Calculated properties

optB88-vdW//rev-vdW-DF2 run on CH₂CCC on Ru(10-15) (remark: the same calculation in rev-vdW-DF2 missed its lab check) finished: E_form using CH₄ gas and H₂ gas as references = 4.05 eV
r2SCAN+rVV10//rev-vdW-DF2 run on SiI₃ adsorbed on the (010) surface of ScSi with mixed Sc/Si termination (lattice parameters c < a < b) (remark: the same calculation in rev-vdW-DF2 missed its lab check; the program warned about an electronic state; some starts fell apart, so it may be short-lived) finished: reaction energy to form it from the gases HI, SiH₄ and H₂ = -5.09 eV
RPBE//rev-vdW-DF2 run on CH₃C(C)C(CH₂)CH₃ adsorbed at the Ru/Si-terminated (110) face of CsCl-type RuSi (remark: the same calculation in rev-vdW-DF2 missed its lab check) finished: E_form using CH₄ gas and H₂ gas as references = 7.56 eV
r2SCAN+rVV10//rev-vdW-DF2 run on CHCHC(O)CHCHC on Mo(110) (remark: the same calculation in rev-vdW-DF2 missed its lab check) finished: reaction energy to form it from the gases CH₄, H₂O and H₂ = 4.32 eV
hybrid DFT (HSE06) run on near-interface O vacancy in SiO₂/Si(111), 2.2 Å into a-SiO₂ from interface 2, 2 Si neighbors, EF = E_VBM(Si), O₂ molecule reference (remark: one site in one model; not checked against measurements) finished: formation energy (q = 0) = 5.16 eV
r2SCAN+rVV10//rev-vdW-DF2 run on TaHCp2(NH) adsorbed on N-terminated ε-TaN(10-11) (remark: the same calculation in rev-vdW-DF2 missed its lab check) finished: E_form using solid Ta and CH₄, NH₃ and H₂ gases as references = 7.66 eV
RPBE//rev-vdW-DF2 run on CH₃C(C)CH adsorbed on the Al/Co termination of CoAl(110) (remark: the same calculation in rev-vdW-DF2 missed its lab check) finished: E_form using CH₄ gas and H₂ gas as references = 5.45 eV
DFT (r2SCAN) run on interstitial hydrogen near the interface between amorphous HfO₂ and the underlying amorphous In₃GaZn₂O₈, d = 0.1 Å into a-HfO₂ from interface 2, configuration 1 O at q = +1 and 1 Hf + 1 In at q = -1, EF − EV(a-In₃GaZn₂O₈) = 0, H₂-molecule chemical potential (remark: one site in one model; its depth differs with its charge; not checked against measurements) finished: formation energy (q = -1) = 2.92 eV
hybrid DFT (HSE06) run on chlorine interstitial (Cl_i) in a-InGaZnO₄ quenched at a rate of 3 K/ps, site where it sits as a chloride ion in charge state -1, Cl bonded to In at 2.64 Å and Ga at 2.65 Å, EF at the CBM, relative to ½Cl₂ (remark: a learned potential made the glass; not checked against measurements; one site in one model) finished: defect formation energy, q = -1 = -0.90 eV
rev-vdW-DF2 run on SiH2Cl adsorbed on Si-terminated C54-TiSi2(111) precovered with 8.8 Br per nm², 1.36 nm² cell (remark: this method missed its lab check on clean surfaces; the surface itself rearranges; the layer has a lower arrangement that the search missed; the search may have missed a lower arrangement of the layer; may include a further rebuilding of the surface; the layer is metastable) finished: reaction energy to form it from the gases SiH₄, HCl and H₂ = -0.59 eV, change in adsorption energy relative to the clean surface (positive = weaker binding) = 0.76 eV
r2SCAN+rVV10//rev-vdW-DF2 run on MoO on Si-terminated tetragonal MoSi₂(112) with 16.9 preadsorbed Si atoms/nm², surface cell area 1.24 nm² (remark: the same calculation in rev-vdW-DF2 missed its lab check on clean surfaces; the surface itself rearranges; the layer rearranges into a lower form than its reference; the layer has a lower arrangement that the search missed) finished: formation energy, ΔE_form, using solid Mo, H₂O gas and H₂ gas as references = -0.49 eV, change in adsorption energy relative to the clean surface (positive = weaker binding) = 0.24 eV
optB88-vdW//rev-vdW-DF2 run on TiF adsorbed on Al-terminated Al3Ti(110) (remark: the same calculation in rev-vdW-DF2 missed its lab check) finished: formation energy, ΔE_form, using solid Ti, HF gas and H₂ gas as references = -1.63 eV
hybrid DFT (HSE06) run on interstitial O₂ molecule in amorphous In-Ga-Zn oxide (In:Ga:Zn = 1:3:6), at a site next to a void, relaxing in charge state 0 to triplet O₂ with one O not bonded to any metal and the other bonded to Zn at 2.43 Å, Fermi level at the CBM, relative to O₂ gas (remark: a learned potential made the glass; not checked against measurements, and a related check on crystals missed; without dispersion; one site in one model) finished: defect formation energy, q = 0 = 1.13 eV, defect formation energy, q = -1 = 0.50 eV, defect formation energy, q = -2 = 0.06 eV
rev-vdW-DF2 run on chain-C6 adsorbed on Si-terminated NiSi2(111), chain-C6: a chain of bare carbon atoms (remark: this method missed its lab check; the surface itself rearranges) finished: E_form using CH₄ gas and H₂ gas as references = 12.06 eV
optB88-vdW//rev-vdW-DF2 run on SiOC(CH3)(CHC(CH3)(O)) adsorbed on Cu(111) (remark: the same calculation in rev-vdW-DF2 missed its lab check; some starts fell apart, so it may be short-lived) finished: formation energy relative to CH₄(g), H₂O(g), SiH₄(g) and H₂(g) = 4.60 eV
optB88-vdW//rev-vdW-DF2 run on Mo/N-terminated β-Mo₂N(001) with adsorbed MoO(NH₂) (remark: the same calculation in rev-vdW-DF2 missed its lab check) finished: E_form using solid Mo and NH₃, H₂O and H₂ gases as references = -2.04 eV
optB88-vdW//rev-vdW-DF2 run on CH₂CCHC on Co(0001) (remark: the same calculation in rev-vdW-DF2 missed its lab check) finished: E_form using CH₄ gas and H₂ gas as references = 4.61 eV
r2SCAN+rVV10//rev-vdW-DF2 run on CHCCH adsorbed on W(110) (remark: the same calculation in rev-vdW-DF2 missed its lab check) finished: E_form using CH₄ gas and H₂ gas as references = 1.84 eV
optB88-vdW//rev-vdW-DF2 run on BH* on F-precovered Ir(211), 14.6 F nm⁻², surface cell area 1.09 nm² (remark: the same calculation in rev-vdW-DF2 missed its lab check on clean surfaces; the layer rearranges into a higher form than its reference, and a lower one may exist; the layer has a lower arrangement that the search missed) finished: E_form using BH₃ gas and H₂ gas as references = -1.24 eV, change in adsorption energy relative to the clean surface (positive = weaker binding) = 1.09 eV
DFT (r2SCAN) run on chlorine substituting for oxygen in amorphous gallium zinc oxide with Ga:Zn = 1:5, oxygen position formerly bound to four zinc atoms at 1.90, 1.95, 1.99 and 2.06 Å, Fermi level at the bottom of the conduction band, relative to half a molecule each of Cl₂ and O₂ (remark: a learned potential made the glass; not checked against measurements; one site in one model) finished: defect formation energy, q = +1 = 1.35 eV
r2SCAN+rVV10//rev-vdW-DF2 run on Si-terminated IrSi(011) with adsorbed cyclo[C(CH₂CH₃)(Si)CHCHCHCH] (axes b < a < c) (remark: the same calculation in rev-vdW-DF2 missed its lab check) finished: reaction energy to form it from the gases CH₄, SiH₄ and H₂ = 5.97 eV
hybrid DFT (HSE06) run on N_O in amorphous In-Ga-Zn-O (In:Ga:Zn = 2:2:1), oxygen position formerly bound to four indium atoms at 2.10, 2.11, 2.16 and 2.65 Å, Fermi level at the bottom of the conduction band, relative to half a molecule each of N₂ and O₂ (remark: a learned potential made the glass; not checked against measurements, and a related check on crystals missed; a single hole may be bound too weakly; one site in one model) finished: defect formation energy, q = 0 = 4.70 eV
DFT (r2SCAN) run on O vacancy close to the GaN(1-100)/SiO₂ interface, depth 5.4 Å in a-SiO₂ from interface 2, 2-fold Si-coordinated site, EF = EV(GaN), O₂ molecule as reference (remark: one site in one model; not checked against measurements) finished: formation energy (q = +2) = 5.34 eV, formation energy (q = +1) = 5.77 eV, formation energy (q = 0) = 5.56 eV
rev-vdW-DF2 run on CH2CHC adsorbed on Si-terminated HfSi(210) (axes b < c < a) (remark: this method missed its lab check) finished: E_form using CH₄ gas and H₂ gas as references = 2.85 eV